Calculated properties

formula & space group & case & theory & result \\
\hline
Co5PdAl6 & Cmmm & +1.5% uniaxial strain along [010] & DFT (r2SCAN) & average DOS within approximately ±0.4 eV of the Fermi level 0.379 states/eV per atom; spin polarisation near the Fermi level 38.33 %; maximum spin magnetic moment on a single atom 0.703 μ_B \\
4Hb-tantalum disulfide & - & - & LDA+SOC & average DOS within approximately ±0.4 eV of the Fermi level 0.534 states/eV per atom \\
Ni$_2$CuSn$_3$ & No. 167 & - & WC & average DOS within approximately ±0.4 eV of the Fermi level 0.478 states/eV per atom \\
NpB$_2$Si & No. 166 & - & DFT (LDA) & average DOS within approximately ±0.4 eV of the Fermi level 1.560 states/eV per atom; spin polarisation near the Fermi level 67.53 %; maximum spin magnetic moment on a single atom 3.079 μ_B \\
orthorhombic molybdenum digermanide & - & - & DFT (r2SCAN) & average DOS within approximately ±0.4 eV of the Fermi level 0.139 states/eV per atom; Voigt–Reuss–Hill shear modulus 125.0 GPa; Hill Young's modulus E$_H$ 302.0 GPa; Poisson's ratio ν$_H$ in the Hill approximation 0.208; polycrystalline longitudinal sound velocity 6.313 km/s; aggregate shear-wave velocity V$_S$ 3.835 km/s \\
NiAsO$_2$ & No. 1 & magnetic ordering: ferromagnetic & DFT (PBEsol) & average DOS within approximately ±0.4 eV of the Fermi level 0.400 states/eV per atom; spin polarisation near the Fermi level -19.04 %; maximum spin magnetic moment on a single atom 0.801 μ_B \\
MoAsP & No. 13 & - & DFT (PBEsol) & average DOS within approximately ±0.4 eV of the Fermi level 0.357 states/eV per atom \\
Rh6Zn3Al2Ga & Cmmm & - & DFT (r2SCAN) & average DOS within approximately ±0.4 eV of the Fermi level 0.272 states/eV per atom \\
La$_8$Sb$_3$As$_2$S$_3$ & No. 12 & - & DFT (PBEsol) & average DOS within approximately ±0.4 eV of the Fermi level 0.382 states/eV per atom \\
HgAgCr$_4$Se$_8$ & No. 216 & - & TPSS & average DOS within approximately ±0.4 eV of the Fermi level 0.314 states/eV per atom; spin polarisation near the Fermi level 59.73 %; maximum spin magnetic moment on a single atom 2.993 μ_B \\
Au$_4$MgP$_2$ & No. 136 & - & DFT (r2SCAN) & average DOS within approximately ±0.4 eV of the Fermi level 0.150 states/eV per atom \\
As$_{10}$Te$_3$ & No. 166 & - & SG4 & average DOS within approximately ±0.4 eV of the Fermi level 0.183 states/eV per atom \\